Calculated properties

| Compound | Case | Method | Result |
|---|---|---|---|
| surface obtained by adding 8.4 Cl atoms per nm² to the bare (100) face of TiN | recoil ejection of TiCl from the surface, 10.87 eV center-of-mass recoil of TiCl along the outward normal, with its Ti atom 2.21 Å below the highest atom and 5 Ti-N bonds to the substrate, cell area 0.71 nm², T = 0 K, one trajectory | r²SCAN molecular dynamics | PE gain (t = 89.16 fs) 4.07 eV; PE gain (t = 105.13 fs) 4.55 eV; PE gain (t = 121.13 fs) 5.56 eV; PE gain (t = 140.78 fs) 7.16 eV; PE gain (t = 166.04 fs) 7.93 eV; PE gain (t = 194.11 fs) 8.15 eV |
| Si(111), with one H on each top Si atom, then modified (added HF: 1.7 per nm²) | recoil ejection of Si(SiH)F2 from the surface, kick along the outward normal to the group Si(SiH)F2 as a whole, which has 3 Si-Si bonds to the surface and whose Si lies 2.98 Å below the highest atom, 1.15 nm² cell at 0 K, one trajectory after a recoil of 24.88 eV | r²SCAN molecular dynamics | PE gain (t = 63.56 fs) 9.33 eV; PE gain (t = 74.91 fs) 9.94 eV |
| fluorinated m-HfO2(-111) slab with F coverage of 18.3 nm⁻² | recoil ejection of O from the surface, kick 50° from the outward normal at a random open azimuth to the O atom with 3 O-Hf bonds to the surface, 1.84 Å below the highest atom, 1.31 nm² cell at 0 K, single trajectory after a 14.48 eV recoil | r²SCAN molecular dynamics | PE gain (t = 6.29 fs) 2.21 eV; PE gain (t = 12.75 fs) 6.63 eV; PE gain (t = 20.53 fs) 9.26 eV; PE gain (t = 30.8 fs) 10.24 eV; PE gain (t = 41.67 fs) 11.37 eV; PE gain (t = 54.49 fs) 11.71 eV |
| hydroxylated α-Al2O3(1-102), with 4.1 terminal OH and 4.1 bridging OH per nm² | recoil ejection of Al(OH) from the surface, 20.88 eV center-of-mass recoil of Al(OH) along the outward normal, with its Al atom 2.26 Å below the highest atom and 5 Al-O bonds to the substrate, cell area 1.22 nm², T = 0 K, one trajectory | r²SCAN molecular dynamics | PE gain (t = 53.32 fs) 12.96 eV; PE gain (t = 65.32 fs) 13.36 eV; PE gain (t = 80.32 fs) 14.05 eV; PE gain (t = 95.32 fs) 13.85 eV |